First-principles data

According to r2SCAN+rVV10, a substrate-free Hf₀.₅Zr₀.₅O₂ film with a thickness of 6 cation layers, cut parallel to the (001) plane of the polar Pca21 crystal (P along c, Hf/Zr alternating planes, 1×2, +P face capped with 2 OH⁻ and −P face with 2 H⁺, 2×Ga_Hf and 1×V_O per 53 Å² cell, dopants in the topmost cation layer at the OH⁻-capped +P face) (remark: this method missed its lab check; the doped film is only metastable with the dopants in the middle; includes a lasting rearrangement of the host with the dopants in the middle; includes a rearrangement of a face with the dopants in the middle) has a segregation energy from the film's middle (negative if favorable) of -0.672 eV per Ga.